DFT results

| Crystal | Symmetry | Case | Method | Coherence (tunnelling) conductivity normalised to total κ_L at room temperature (BTE, MLIP force constants) [%] | Four-phonon scattering fraction for heat-carrying phonons at room temperature (BTE, MLIP) [%] | Mean free path above which phonons carry half of the heat at room temperature (Boltzmann transport, machine-learned potential) [nm] | κ_ph(300 K) along a from Boltzmann transport with a machine-learned force field [W/m·K] | Lattice thermal conductivity κ_b at room temperature from BTE calculations with an ML potential [W/m·K] | κ_L along c at room temperature (MLIP-BTE) [W/m·K] |
|---|---|---|---|---|---|---|---|---|---|
| Sm2C3N6 | R-3c | temperature: 300 | Boltzmann equation in PET-OMat, on a structure that the potential relaxed and DFT didn't | 14.66 | 30.3 | 19.7 | 2.11 | 2.11 | 2.57 |